* rhombohedral SnIn2CaO6 in R3, no. 146, under 3 GPa pressure: r2SCAN+SOC atomic volume 12.8 Å3/atom
* monoclinic ordered In0.5Al0.25Ga0.25P0.25As0.75 in Cm, no. 8: LDA highest phonon frequency at q = 0 for the cell used in the calculation 390.2 1/cm
* triclinic Sc2CdSeTe3 in P1, no. 1: HSE06 calculated smallest valence-to-conduction band gap at the same k-point 2.544 eV, directionally averaged hole effective mass (harmonic mean) 1.478 m₀
* trigonal Ta2BaO6 in P-31m, no. 162, under biaxial strain of -0.8% in the (0001) plane: DD-r2SCANH calculated electronic band gap 6.98 eV; vs experimental value: unstrained Ta2BaO6 (orthorhombic): band gap = 4.1 eV
* orthorhombic Mo3V5 in Pmm2, no. 25, with the lattice vectors of Ti5Mo3: PBEsol DOS within ~0.2 eV of E_F 1.299 states/eV per atom
* L10 IrV in P4/mmm, no. 123, applied [110]–[001] shear of +3.6%: PBEsol+D3(BJ)-ATM minimum optical phonon frequency ω_min at the Γ point (imaginary modes negative) 179.3 1/cm
* MgHgCdS3 in Imm2, on the lattice of MgHgZnS3: HISS+SOC calculated electronic band gap 2.65 eV
* orthorhombic ordered Cd0.2Hg0.4Zn0.4Te in Imm2, no. 44: r2SCAN directionally averaged hole effective mass (harmonic mean) 0.126 m₀
* In4P3As in R3m: HSE06 calculated smallest valence-to-conduction band gap at the same k-point 0.969 eV
* tetragonal ZrNa2Cl6 in I4/m, no. 87: PBEsol atomic volume 26.9 Å3/atom
* Ni2CuAl in P4/mmm: PBEsol bulk modulus B_0 187 GPa
* Rh2PdAuNi4Ge4 in I4mm, -0.8% biaxial strain in the (001) plane: HSEsol DOS within ~0.4 eV of E_F 0.166 states/eV per atom, energy difference ΔE with respect to the unstrained lattice 1.623 meV atom⁻¹, avg. in-plane stress (+ = tension) -2.526 GPa